Computed values

When an ordered monolayer of the thiol C2H6S (R-SH → RS* + ½ H2, R = ethyl) on pristine Al(111) (4.15 × 10¹⁴ molecules/cm², 2 per cell) is calculated with optB88-vdW on rev-vdW-DF2 geometries (remark: not checked against measurements; noisy by about 0.05 eV), the substrate work function before coating is 4.21 eV.
We ran BEEF-vdW on rev-vdW-DF2 geometries on an ordered monolayer of the thiol C11H22S (R-SH → RS* + ½ H2, R = undec-10-enyl) on bare Ir(111) (5.24 molecules per nm², 1 per cell) (remark: not checked against measurements) and found that its substrate work function before coating is 5.72 eV.
We ran r²SCAN+rVV10 on rev-vdW-DF2 geometries on an ordered monolayer of the thiol C11H24OS (R-SH → RS* + ½ H2, R = 11-hydroxyundecyl) on pristine Au(111) (4.58 × 10¹⁴ molecules/cm², 1 per cell) (remark: not checked against measurements; without the herringbone reconstruction) and found that its substrate work function before coating is 5.25 eV.
When an ordered monolayer of the thiol C6H6S (R-SH → RS* + ½ H2, R = phenyl) on pristine Rh(111) (4.02 × 10¹⁴ molecules/cm², 2 per cell) is calculated with r²SCAN+rVV10 on rev-vdW-DF2 geometries (remark: not checked against measurements), the substrate work function before coating is 5.25 eV.
We ran optB88-vdW on rev-vdW-DF2 geometries on an ordered monolayer of the sulfonic acid C8H18O3S (R-SO3H → RSO3* + H*, R = octyl, H* on a surface anion) on pristine RuO2(110) (3.4 × 10¹⁴ molecules/cm², 2 per cell) (remark: not checked against measurements; r2SCAN+rVV10's magnetism here may be an artefact; noisy by about 0.05 eV) and found that its substrate work function before coating is 5.76 eV.
We ran r²SCAN+rVV10 on rev-vdW-DF2 geometries on an ordered monolayer of the thiol C8H18S (R-SH → RS* + ½ H2, R = octyl) on theta-TaN(0001) terminated by Ta (5.38 × 10¹⁴ molecules/cm², 2 per cell) (remark: not checked against measurements) and found that its substrate work function before coating is 5.24 eV.
We ran rev-vdW-DF2 on an ordered monolayer of the phosphonic acid C6H7O3P (R-PO(OH)2 → RPO3* + H2, R = phenyl) on pristine NiAl(110) (3.46 × 10¹⁴ molecules/cm², 2 per cell) (remark: not checked against measurements) and found that its substrate work function before coating is 4.91 eV.
We ran rev-vdW-DF2 on an ordered monolayer of the phosphonic acid C6H7O3P (R-PO(OH)2 → RPO3H* + ½ H2, R = phenyl) on pristine Nb(110) (5.21 × 10¹⁴ molecules/cm², 2 per cell) (remark: not checked against measurements) and found that its substrate work function before coating is 4.69 eV.
We ran optB88-vdW on rev-vdW-DF2 geometries on an ordered monolayer of the phosphonic acid C4H11O3P (R-PO(OH)2 → RPO3* + H2, R = butyl) on pristine Pt(111) (5 × 10¹⁴ molecules/cm², 1 per cell) (remark: not checked against measurements; noisy by about 0.05 eV) and found that its substrate work function before coating is 5.99 eV.
When an ordered monolayer of the carboxylic acid C8H8O2 (R-COOH → RCOO* + ½ H2, R = benzyl) on bare W(110) (3.54 molecules per nm², 1 per cell) is calculated with optB88-vdW on rev-vdW-DF2 geometries (remark: not checked against measurements; noisy by about 0.05 eV), the substrate work function before coating is 5.06 eV.
When an ordered monolayer of the thiol C11H22S (R-SH → RS* + ½ H2, R = undec-10-enyl) on pristine Ta(110) (4.35 × 10¹⁴ molecules/cm², 1 per cell) is calculated with optB88-vdW on rev-vdW-DF2 geometries (remark: not checked against measurements; noisy by about 0.05 eV), the substrate work function before coating is 4.99 eV.
When an ordered monolayer of the amine C12H27N (R-NH2 → RNH2*, R = dodecyl) on pristine ZrN(100) (4.77 × 10¹⁴ molecules/cm², 1 per cell) is calculated with optB88-vdW on rev-vdW-DF2 geometries (remark: not checked against measurements; noisy by about 0.05 eV), the substrate work function before coating is 2.71 eV.
When an ordered monolayer of the carboxylic acid C9H18O2 (R-COOH → RCOO* + ½ H2, R = octyl) on pristine Ti(0001) (5.39 × 10¹⁴ molecules/cm², 2 per cell) is calculated with BEEF-vdW on rev-vdW-DF2 geometries (remark: not checked against measurements; r2SCAN+rVV10's magnetism here may be an artefact), the substrate work function before coating is 4.53 eV.
When an ordered monolayer of the phosphonic acid C6H2F5O3P (R-PO(OH)2 → RPO3H* + ½ H2, R = pentafluorophenyl) on bare Ag(111) (3.97 molecules per nm², 2 per cell) is calculated with optB88-vdW on rev-vdW-DF2 geometries (remark: not checked against measurements; noisy by about 0.05 eV), the substrate work function before coating is 4.81 eV.
When an ordered monolayer of the carboxylic acid C8H8O2 (R-COOH → RCOO* + ½ H2, R = benzyl) on pristine RuAl(110) (3.19 × 10¹⁴ molecules/cm², 2 per cell) is calculated with r²SCAN+rVV10 on rev-vdW-DF2 geometries (remark: not checked against measurements; r2SCAN+rVV10's magnetism here may be an artefact), the substrate work function before coating is 4.81 eV.